Simulation summary

Formula  Space group  Case  Theory  Remark  Conduction band minimum below the vacuum level [eV]  observed
HgPSe3  C2/c  sheet, 2 layers  r2SCAN+D3(BJ)  -  4.43  -
Al$_2$NP (11$\bar{2}$0) surface  P3m1  thickness t = 5.2 Å  revPBE+D3(BJ)  -  3.96  -
CdZnO$_2$ (11$\bar{2}$0) surface  R3m  thickness t = 5.0 Å  DFT-PBEsol  -  4.65  -
HfZrO$_4$ (100) surface  Pmmn  thickness t = 5.4 Å  DFT-PBE  -  2.20  -
InGaSeTe  Cm  sheet, 3 layers  rev-vdW-DF2  doubtful  4.88  -
Ga2In3As5  R3m  (11-20) surface, 4.2 Å film  DFT-PBEsol  -  3.69  -
In$_3$GaAs$_2$Sb$_2$ (010) surface  Cm  thickness t = 8.8 Å  DFT-HSE06  -  3.74  -
SnGeSi$_4$ (010) surface  Imm2  H-terminated 8.0 Å slab  DFT (LDA)  -  3.54  -
H$_4$MgMnO$_4$  -  sheet  DFT (LDA)  not the ground state  0.46  -
rutile TiO$_2$ (110) surface  P4$_2$/mnm  thickness t = 6.5 Å  DFT-r2SCAN  -  5.00  TiO2 (rutile, P42/mnm): electron affinity 4 eV (single crystal, vacuum-reduced n-type, derived using Au work function 4.9 eV, Au Schottky barrier height)
InAl$_2$P$_2$As (11$\bar{2}$0) surface  P3m1  thickness t = 4.0 Å  DFT-PBEsol  -  3.79  -
CdHgSeTe (11$\bar{2}$0) surface  P3m1  thickness t = 4.5 Å  DFT-PBEsol  -  3.75  -
GaAlN$_2$ (11$\bar{2}$0) surface  R$\bar{3}$m  thickness t = 8.8 Å  HSE06@PBE  -  3.97  -
CsCl-type CsH (110) surface  Pm$\bar{3}$m  thickness t = 16.3 Å  DFT-r2SCAN  -  0.37  -
β-GaSe  P63/mmc  sheet, 3 layers  r2SCAN+D3(BJ)  -  3.70  GaSe (phase not stated): electron affinity 3.35 eV
chalcopyrite CuGaSe2  I-42d  (110) surface, 5.9 Å film  DFT-PBEsol  -  4.74  CuGaSe2 (I-42d): electron affinity 4 eV